Al(C2N3)(CN2) [Pmma, orthorhombic] / r2SCAN+rVV10 / crystal density: 1.39 g/cm3 / signed distance to the hull of all other phases (positive above): 290 meV/atom / cohesive energy per atom: 5.75 eV/atom
MnTe [P4/nmm, tetragonal] / r2SCAN+rVV10 / crystal density: 5.27 g/cm3 / signed distance to the hull of all other phases (positive above): -135 meV/atom / cohesive energy per atom: 3.55 eV/atom [observed: MnTe (P63/mmc): cohesive energy = 3.03 eV per atom (heats of formation); MnTe (hexagonal, P63/mmc): density = 6 g/cm³ (298 K)]
Cu2V2O7 [Fdd2, orthorhombic] / r2SCAN+U / crystal density: 4.01 g/cm3 / signed distance to the hull of all other phases (positive above): 8 meV/atom [observed: density = 3.969 g/cm³ (α, single crystal, measured density)]
Ca2CrMn2P2O2 [I4/mmm, tetragonal] / r²SCAN / crystal density: 4.17 g/cm3 / signed distance to the hull of all other phases (positive above): 1 meV/atom / cohesive energy per atom: 4.69 eV/atom
BaHfSnTe5 [I4/mmm, tetragonal] / r²SCAN / crystal density: 6.52 g/cm3 / signed distance to the hull of all other phases (positive above): 247 meV/atom / cohesive energy per atom: 3.62 eV/atom / DOS(E_F): 0.38 per eV per atom
AcMn2Si2 [I4/mmm] / r²SCAN / crystal density: 6.62 g/cm3 / signed distance to the hull of all other phases (positive above): -68 meV/atom / cohesive energy per atom: 4.42 eV/atom / DOS(E_F): 0.44 per eV per atom
NiCoIr2O6 [P2/m] / r2SCAN+U / crystal density: 9.60 g/cm3 / DOS(E_F): 0.257 per eV per atom
PdRuMoO6 [Pnnn] / r²SCAN / crystal density: 6.39 g/cm3 / signed distance to the hull of all other phases (positive above): 121 meV/atom / cohesive energy per atom: 5.00 eV/atom / DOS(E_F): 0.26 per eV per atom
GaP3N6 [P21/c, monoclinic] / r2SCAN+rVV10 / crystal density: 3.57 g/cm3 / signed distance to the hull of all other phases (positive above): -72 meV/atom / cohesive energy per atom: 4.83 eV/atom
CuC5 [P-3m1] / r2SCAN+rVV10 / crystal density: 3.70 g/cm3 / signed distance to the hull of all other phases (positive above): 24 meV/atom / cohesive energy per atom: 7.09 eV/atom / DOS(E_F): 0.05 per eV per atom
In8C [Pma2, orthorhombic] / r²SCAN / crystal density: 6.96 g/cm3 / cohesive energy per atom: 2.96 eV/atom / DOS(E_F): 0.39 per eV per atom
NiCuSi2 [Pmmn, orthorhombic] / r²SCAN / crystal density: 5.89 g/cm3 / signed distance to the hull of all other phases (positive above): 11 meV/atom / cohesive energy per atom: 4.74 eV/atom / DOS(E_F): 0.19 per eV per atom